* cubic Y2O3 (#206), Y-site Ge, charge 0, spin 1/2, on the Y site with 6 O at a mean 2.28 Å, about C3 symmetry, nucleus: Y with 6 O at 2.24 to 2.35 Å, 3.79 Å from the atom with the most spin, mean of 3 alike: DFT-HSE06 (remark: this charge is never the stable one; the isotropic part lacks core polarization) yttrium-89 principal hyperfine coupling closest to zero -4.81 MHz, ⁸⁹Y hyperfine A-tensor eigenvalue of second-largest magnitude -4.84 MHz, ⁸⁹Y HFC principal value (largest in magnitude) -6.65 MHz
* luzonite Ga0.75Al0.25As, Cr interstitial, an ordered alloy: r2SCAN with HSE06 band edges (remark: a lower state may be missing; a further charge may be stable) highest stable charge q 1 e, minimum stable charge state 0.00 e
* monoclinic HfO2 (P21/c), Mg on Hf's site next to Ti on Hf's site, in its lowest form at each charge: DD-r2SCAN (remark: not checked against measurements) charge-state -2 relaxation volume, Fermi level pinned to the valence band edge -1.3 Å3, Ω_rel for q = -2 with EF at the conduction-band minimum -3.8 Å3, slope of defect formation energy vs. (001) biaxial tensile strain, charge state -2, Fermi level at VBM 66 meV/%, strain coefficient of the formation energy for uniaxial stress along [100], tension positive, charge state q = -2, EF = VBM -70 meV/%
* α-cristobalite SiO2(101) terminated by 4.9 non-geminal single silanol groups per nm², reaction O-Mn(C5H5)* + N2H4 → O-Mn(NHNH2)* + CpH (co-reactant's ligand exchange; following O-H* + MnCp2 → O-Mn(C5H5)* + CpH; the grafted Mn is bonded to one O and one OH of the surface), 1.63 nm² cell: transition-state theory on r2SCAN+rVV10 (remark: this method missed its lab check on barriers; the products lie above the transition state; the reference surface isn't in its lowest form) log10 r (r in s⁻¹ per free site), from the gas phase at 1 Torr and 200 °C 1.8, log10 r (r in s⁻¹ per free site), from the gas phase at 1 Torr and 300 °C 1.6, log10 r (r in s⁻¹ per free site), from the gas phase at 1 Torr and 400 °C 1.5, log10 k (s⁻¹) for barrier crossing from the adsorbed state, 100 °C 0.2, log10 k (s⁻¹) for barrier crossing from the adsorbed state, 200 °C 2.8, log10 k (s⁻¹) for barrier crossing from the adsorbed state, 300 °C 4.4
* antipolar o-HfO2 (Pbca) doped with 6.25 cat.% Gd and with F on 3.12% of the anion sites, stress-free, one quasi-random Hf30Gd2O62F2 cell: DFT (LDA) (remark: not checked against measurements) energy relative to the polar o-phase (Pca2_1) -15.8 meV per formula unit
* monoclinic ZrO2 (#14), Zr-site La next to Zr-site La, charge -1, spin 1/2, about C1 symmetry, nucleus: Zr with 7 O at 2.05 to 2.27 Å, 2.18 Å from the atom with the most spin: r2SCAN on HSE06 geometries (remark: this charge is never the stable one) ⁹¹Zr quadrupole coupling constant CQ 26.2 MHz, net spin within the atom's Voronoi cell -0.014 electrons
* cluster of 6 Zn atoms on the bare InP(110) surface, lowest form found, unreacted with the surface: DFT-PBEsol (remark: the same calculation in r2SCAN+rVV10 missed its lab check; the intact adatom is only metastable) energy gain per atom on clustering of isolated adatoms (positive if clustering is favourable) 0.09 eV, dissociation energy for loss of one atom as an isolated adatom 0.24 eV
* 8-cation-layer CeO2(110) slab (fluorite, Fm-3m) in vacuum, with 2 NH3 taken up on each face per 42 Å² cell: r2SCAN+rVV10 (remark: not checked against measurements) cation layer 1–2 spacing (surface layer = 1, avg. of both sides) 1.724 Å, cation layer 2–3 spacing (surface layer = 1, avg. of both sides) 2.017 Å, cation layer 3–4 spacing (surface layer = 1, avg. of both sides) 1.871 Å, cation layer 4–5 spacing (surface layer = 1, avg. of both sides) 1.956 Å
* gas-phase ligand exchange Mo((CH3)3CN)2Cl2 + SiH3N(CH3)2 → Mo((CH3)3CN)2(N(CH3)2)Cl + SiH3Cl: ωB97M-V//ωB97X-D3(BJ) (remark: not checked against measurements) singlet TS enthalpy relative to isolated reactants (T = 298 K) 10.3 kJ mol⁻¹
* Ta,N-codoped t-Hf0.5Zr0.5O2 (P42/nmc) with 12.5% Ta on the cation sublattice and 6.25% N on the anion sublattice, stress-free, one quasi-random Hf14Zr14Ta4O60N4 cell: DFT-HSE06 (remark: not checked against measurements; the tetragonal cell is distorted, and is tetragonal only on average) mean optical dielectric constant 4.83
* Ga_As point defect close to the Al2O3/GaAs(001) interface, As-terminated on the GaAs side, 9.4 Å into the GaAs from interface 2, the lower As-terminated (001) face of GaAs against Al2O3, at a site bonded to 4 Ga: DFT-r2SCAN (remark: one site in one model; one charge is only metastable; not converged with the cell's size; the same calculation in HSE06 missed its lab check) (+1/0) charge transition level above the VBM of GaAs -0.18 eV
* gaseous InC14H33O4Si, the monomer of In2(C12H27O4Si)2(Me)4 (C12H27O4Si has SMILES CC(C)(C)O[Si]([O-])(OC(C)(C)C)OC(C)(C)C), from the crystal with space group Pnn2, 2 formula units per primitive cell, hypothetical packing copied from the Al analogue: rev-vdW-DF2 total dipole moment 1.80 D
* the first transition state in the aqueous cleavage of the Si-O bond of Si(NH2)2(OH)-OSiH3 (a cluster model of silicon oxynitride) by two HF, 3 further explicit waters, etchant at 1 mol/L, its parts already together, associative path; at this point: Si-F forms and H transfer: B3LYP-D4/C-PCM length of the Si–O bond to the leaving group 1.621 Å, magnitude of the imaginary vibrational frequency 151 cm-1, d(Si–F) of the forming bond 2.432 Å, ∠(forming bond, bond to LG) 81 degrees
* amorphous In-Zn oxide (In:Zn = 2:1), O atom (bonded to 3 In and 1 Zn; 3.96 Å from the defect) at interstitial H (charge -1; as H on metal; nearest metals Zn at 1.7 Å, In at 2.0 Å, Zn at 2.5 Å, In at 3.1 Å and In at 3.3 Å): HSE06 on r2SCAN geometries (remark: such values missed their lab check; a learned potential made the glass; usually not the lowest form at this charge; includes a lasting rearrangement of the glass) ¹⁷O quadrupole coupling C_Q (eQV_zz/h) 2.58 MHz
* Mg and Si co-doped wurtzite GaN (8.33% and 8.33% of cation sites, respectively), (0001) film at 0% biaxial strain, one quasi-random Ga40Mg4Si4N48 cell, uniform polarization reversal through the layered hexagonal structure: HSE06 on r2SCAN+rVV10 geometries (remark: not checked against measurements) transition-state energy for polarization switching, relative to the initial polar state 547.6 meV per formula unit
* Ge(100)-(2×1):Cl with one Cl on each dimer atom, etch step Br(g) → Br (on the site's own Ge), with none of the surface's bonds parted (the first reaction of Br• near the Ge-Ge dimer bond of (*Ge)2(*GeCl)GeCl), 1.28 nm² cell: RPBE//r2SCAN+rVV10 (remark: r2SCAN+rVV10 missed its lab check on barriers; a barrierless path may exist; another bond may react more easily; its electronic state is in doubt; semilocal DFT tends to lower or remove radicals' barriers; the etchant has already bound at the start; the saddle may be that of another motion; without the halogen atom's spin-orbit coupling) saddle-point energy relative to the separated reactants -0.35 eV
* initially adsorbate-free p(2×2) asymmetric-dimer Si(100) slab with F added at an areal density of 13.5 nm⁻², one impact of a neutral 5 eV H atom, incident along the normal, aimed at a point 0.1 Å from the highest Si atom, on a line that passes 1.30 Å from F 0.8 Å above the top and 1.50 Å from F 0.6 Å above the top, slab at 0 K: r2SCAN molecular dynamics (remark: not checked against measurements; one trajectory, not a mean) number of substrate bonds left broken 0.00
* gaseous SbCl3(NHMe2), name: trichloro(dimethylamine)antimony: CCSD(T)//ωB97X-D3(BJ) (remark: not checked against measurements) vertical ionization energy 9.28 eV, adiabatic ionisation energy (cation relaxes to weakly associated fragments) 8.23 eV, EA_v 0.06 eV, adiabatic electron affinity Eea 1.49 eV, anion vertical electron detachment energy (VEDE) 3.37 eV
* interstitial O atom close to the interface between SiO2 and 4H-SiC(11-20), 1.7 Å into the 4H-SiC from interface 2, bonded to 3 Si at charge +2, bonded to 1 C + 1 Si at charge -2: HISS (remark: one site in one model; includes a wider rearrangement of the stack; the defect moves or rebonds away from this site; not converged with the cell's size; the same calculation in HSE06 missed its lab check) Hubbard U of the defect level, U_eff, with q = +1 as the middle charge state -1.15 eV
* clean strained-Si (001) surface (2×1, +1.5% in-plane strain), reaction Sn (adatom) + Si (top layer) → Sn (top layer) + Si (adatom) (an adatom's exchange into the top layer), 2.44 nm² cell: HSE06-D3(BJ)//r2SCAN+rVV10 (remark: not checked against measurements; a higher saddle may lie on the way; its electronic state is in doubt) activation barrier 1.29 eV, reverse activation barrier Ea(rev) 1.09 eV
* O vacancy near the interface of an amorphous Al2O3 layer on a MoS2 monolayer, 5.3 Å into the amorphous Al2O3 from interface 2, at a site bonded to 3 Al: HISS (remark: one site in one model; a nearby site is lower; a lower state of another sort isn't counted; not converged with the cell's size; a lower structure may be missing; the same calculation in HSE06 missed its lab check) Hubbard U of the defect level, U_eff, with q = +1 as the middle charge state -1.31 eV
* zincblende BN, antisite B on the N sublattice, charge -1, spin 1/2, about C3v symmetry, nucleus: B with 3 N at 1.55 Å and 1 B at 1.73 Å, 1.73 Å from the atom with the most spin: r2SCAN on HSE06 geometries (remark: in a test radical the isotropic part was over 25% off the all-electron value) isotropic ¹¹B hyperfine coupling constant 192 MHz, ¹¹B anisotropic hyperfine constant b (A∥ = a + 2b) 30.4 MHz
* a-In-Ga-O (cation ratio In:Ga = 3:1), O atom (of a hydroxyl; neighbours In at 2.18 Å (which has 6 O), In at 2.20 Å (5 O), In at 2.33 Å (6 O); H at 0.971 Å; 0.97 Å from the defect) at interstitial H (charge +1; as a hydroxyl; nearest metals In at 2.7 Å, In at 2.7 Å, In at 2.8 Å, Ga at 3.1 Å and In at 3.5 Å): HSE06 on r2SCAN geometries (remark: such values missed their lab check; a learned potential made the glass) ¹⁷O quadrupole coupling C_Q (eQV_zz/h) -6.21 MHz, η (EFG) 0.17
* monoclinic Al3YN4 (#8), Y-site vanadium, an ordered alloy, with the pure elements as reservoirs: r2SCAN with HSE06 band edges (remark: not checked against measurements) ΔHf (EF = E_VBM + Eg/2) -0.44 eV, favored charge state for the Fermi level at the gap center 1 e